Calculated properties

At the HSE06 level, KRbTeF6 (space group No. 143) shows a calculated band gap of 6.3 eV.

According to r²SCAN, Y6CuAl5 (space group Cmmm) has a calculated band gap of 0.0 eV.